a shorted capacitor of polar (Pca21) Hf0.5Zr0.5O2 (001) between Zr-ended ZrB2(0001) electrodes (8 cation planes thick, ordered alloy, AlB2-type ZrB2 strained to fit the film, abrupt single-domain model, polarization counted from cubic fluorite, polarized from bottom to top, with one O moved from the film's outermost layer into the electrode at the top interface, one per 79 Å², neutral cell) was studied in r²SCAN+rVV10 (remark: not checked against measurements; the moved atom left the layer that it was put in; the film became distorted at an interface), where its Bader electron transfer from the defect to the bottom electrode atoms equals -0.02, its Bader electron transfer from the defect to the top electrode atoms equals -0.94, its QTAIM charge of the moved O equals -1.40 e and its depth of the relocated O measured from the electrode's first metal plane into the electrode equals -1.32 Å. Within r²SCAN+rVV10, a shorted capacitor of polar (Pca21) HfO2 (111) between Ru(0001) electrodes (6 cation planes thick, hcp Ru strained to fit the film, abrupt single-domain model, polarization counted from cubic fluorite, polarized from bottom to top, with one O vacancy just under cation plane 2 from the bottom (by its place in the cubic fluorite), on a site that is threefold in the bulk, one per 45 Å², neutral cell) (remark: not checked against measurements; the defect may be spread over several sites) is found to have a Bader electron transfer from the defect to the bottom electrode atoms of 0.86 and a Bader electron transfer from the defect to the top electrode atoms of 0.02.